Computed values

formula  space group  system  method  remark  result
Sc2NbWC3H  #160  species: Al, start: crystal  r²SCAN  the crystal is unstable  energy given off on taking up solid Al 0.46 eV per Al atom
nickel beryllide  #221  -  r²SCAN  -  energy given off on taking up solid Al 0.56 eV per Al atom; mass that the first step takes up as Al 31.9 %
D019 Ni3Zr  -  -  r²SCAN  -  energy given off on taking up solid Al 1.11 eV per Al atom; mass that the first step takes up as Al 15.1 %
Ti7SnO  P3m1  -  r²SCAN  the crystal is unstable  energy given off on taking up solid Al 2.30 eV per Al atom